r2SCAN meta-GGA gives Nb<sub>3</sub>W<sub>13</sub> [Amm2] a real part of the dielectric function at 633 nm of -1.4 and an ε″(633 nm) of 26. r2SCAN meta-GGA gives Ta6NbAl [Cmmm] a real part of the dielectric function at 633 nm of -7.3 and an ε″(633 nm) of 22. r2SCAN meta-GGA predicts that Mg5In [Cmmm] has a real part of the dielectric function at 633 nm of -31 and an ε″(633 nm) of 13. r2SCAN meta-GGA predicts that Nb<sub>6</sub>InAl [Pm-3] has a real part of the dielectric function at 633 nm of -2.9 and an ε″(633 nm) of 26.